rhombohedral Ba3Mo2O9 (R-3c) / r²SCAN / quadrupole coupling size (Mo): 4.66 MHz / highest NQR line (Mo): 1.40 MHz
Y5As4S (Immm) / r²SCAN / shear modulus: 59.0 GPa / Young's modulus: 143 GPa / Poisson ratio: 0.22 / density: 5.37 g/cm³ / hydrostatic bulk modulus: 84.3 GPa / universal anisotropy index: 0.47
hexagonal Ti6SiSb2 (P-62m) / r²SCAN / mean Bader basin volume (Ti): 12.6 Å³ / mean Bader basin volume (Si): 23.8 Å³ / mean Bader basin volume (Sb): 30.3 Å³
orthorhombic Y3NiZn2 (Pnma) / r²SCAN / formation energy: -0.35 eV/atom
K4CuV5O15Cl (P4) / r2SCAN+U / mean spins with what they induce (Cu): 1 μB
orthorhombic Zr2TiPd3 (Cmmm) / r²SCAN / site moments (Zr): 0.31 μB / site moments (Ti): 0.16 μB
monoclinic vanadium(III) bromide (C2/c) / r2SCAN+U+rVV10 / volume: 28.3 Å³/atom
rhombohedral BiSiTe3 (R-3) / r2SCAN+rVV10 / electron effective mass: 0.17 m_e
orthorhombic La2Ni3Si (Fmmm) / r²SCAN / absorption of a small sphere in water (400 to 700 nm): 18 μm²/μm³ / absorption of a small sphere in water (700 to 1350 nm): 4.3 μm²/μm³
Sr2LaGaO5 (Fmmm) / r²SCAN / quadrupole coupling size (Ga): 18.7 MHz / highest NQR line (Ga): 9.38 MHz
Hg4InBr (P-1) / r²SCAN / absorption of a small sphere in water (400 to 700 nm): 14 μm²/μm³ / absorption of a small sphere in water (700 to 1350 nm): 3.4 μm²/μm³
trigonal SrPbZn2O2S2 (P3m1) / r²SCAN / electron mass (in the ab plane): 0.26 m_e / electron mass (along c): 0.64 m_e